When self-trapped holes (a peroxide at charge +2) in amorphous In-Ga-Zn oxide (In:Ga:Zn = 5:1:6) (charge +2, as a peroxide ion, with O bonded to Zn at 1.99 Å, Zn at 2.07 Å, Zn at 2.43 Å, and O bonded to Zn at 1.91 Å, In at 2.32 Å, Zn at 2.46 Å) is calculated with DFT (r2SCAN) (remark: a learned potential made the glass; the holes would rather be in the valence band), the length of the O-O bond is 1.508 angstrom, the wavenumber of the highest harmonic normal mode of the defect in a frozen host is 831 cm⁻¹ and the average net Bader charge on that O is -0.71 e.
When interstitial O in amorphous InGaZnO4 of low density (4.75 g/cm³) (charge 0, as a peroxide ion, with O bonded to Ga at 1.84 Å, and O bonded to Zn at 1.90 Å, In at 2.18 Å) is calculated with DFT (r2SCAN) (remark: a learned potential made the glass), the length of the O-O bond is 1.484 angstrom, the wavenumber of the highest harmonic normal mode of the defect in a frozen host is 904 cm⁻¹ and the average net Bader charge on that O is -0.69 e.
We ran DFT (r2SCAN) on interstitial O in amorphous In-Ga-Zn oxide (In:Ga:Zn = 4:2:3) (charge 0, as a peroxide ion, with O bonded to Ga at 1.96 Å, Zn at 2.07 Å, and O bonded to Zn at 2.19 Å, In at 2.29 Å, In at 2.37 Å) (remark: a learned potential made the glass) and found that its length of the O-O bond is 1.467 angstrom, its wavenumber of the highest harmonic normal mode of the defect in a frozen host is 912 cm⁻¹ and its average net Bader charge on that O is -0.71 e.
We ran DFT (r2SCAN) on a peroxo defect of charge +2 arising from hole self-trapping in noncrystalline In-Ga oxide (In:Ga molar ratio 1:2) (charge +2, as a peroxide ion, with O bonded to Ga at 1.90 Å, In at 2.63 Å, and O bonded to In at 2.16 Å, In at 2.34 Å, In at 2.34 Å) (remark: a learned potential made the glass) and found that its length of the O-O bond is 1.501 angstrom, its wavenumber of the highest harmonic normal mode of the defect in a frozen host is 860 cm⁻¹ and its average net Bader charge on that O is -0.71 e.
When molecular O2 at an interstitial site in a-In2O3 (charge -2, as a peroxide ion, with O bonded to In at 2.27 Å, In at 2.33 Å, In at 2.49 Å, and O bonded to In at 2.21 Å, In at 2.22 Å) is calculated with DFT (r2SCAN) (remark: a learned potential made the glass), the length of the O-O bond is 1.528 angstrom, the wavenumber of the highest harmonic normal mode of the defect in a frozen host is 799 cm⁻¹ and the average net Bader charge on that O is -0.76 e.
When a peroxo defect of charge +2 arising from hole self-trapping in noncrystalline In-Zn oxide (In:Zn molar ratio 2:1) (charge +2, as a peroxide ion, with O bonded to Zn at 1.99 Å, Zn at 2.07 Å, and O bonded to In at 2.12 Å, In at 2.21 Å) is calculated with DFT (r2SCAN) (remark: a learned potential made the glass; the holes would rather be in the valence band), the length of the O-O bond is 1.490 angstrom, the wavenumber of the highest harmonic normal mode of the defect in a frozen host is 846 cm⁻¹ and the average net Bader charge on that O is -0.70 e.
We ran DFT (r2SCAN) on O2 as a molecular interstitial in an amorphous oxide with cation composition Ga:Zn = 1:5 (charge -1, as a superoxide ion, with O bonded to Ga at 2.11 Å, Zn at 2.26 Å, Zn at 2.34 Å, and O bonded to Zn at 2.05 Å) (remark: a learned potential made the glass) and found that its length of the O-O bond is 1.329 angstrom, its wavenumber of the highest harmonic normal mode of the defect in a frozen host is 1144 cm⁻¹ and its average net Bader charge on that O is -0.42 e.
We ran DFT (r2SCAN) on (O2)_i in amorphous In–Ga–Zn–O (In:Ga:Zn = 2:3:1) (charge -1, as a superoxide ion, with O bonded to Ga at 2.13 Å, and O bonded to Ga at 2.12 Å, Zn at 2.18 Å) (remark: a learned potential made the glass) and found that its length of the O-O bond is 1.332 angstrom, its wavenumber of the highest harmonic normal mode of the defect in a frozen host is 1154 cm⁻¹ and its average net Bader charge on that O is -0.41 e.
When an interstitial O2 molecule in amorphous In-Ga-Zn oxide (In:Ga:Zn = 3:1:1) (charge -1, as a superoxide ion, with O bonded to In at 2.33 Å, In at 2.58 Å, and O bonded to In at 2.37 Å, In at 2.47 Å) is calculated with DFT (r2SCAN) (remark: a learned potential made the glass), the length of the O-O bond is 1.328 angstrom, the wavenumber of the highest harmonic normal mode of the defect in a frozen host is 1151 cm⁻¹ and the average net Bader charge on that O is -0.40 e.
When O_i in a-In-Ga-Zn-O (In:Ga:Zn = 1:1:2) (charge 0, as a peroxide ion, with O bonded to Ga at 1.89 Å, Ga at 1.97 Å, and O bonded to Zn at 2.10 Å, In at 2.14 Å) is calculated with DFT (r2SCAN) (remark: a learned potential made the glass), the length of the O-O bond is 1.483 angstrom, the wavenumber of the highest harmonic normal mode of the defect in a frozen host is 849 cm⁻¹ and the average net Bader charge on that O is -0.72 e.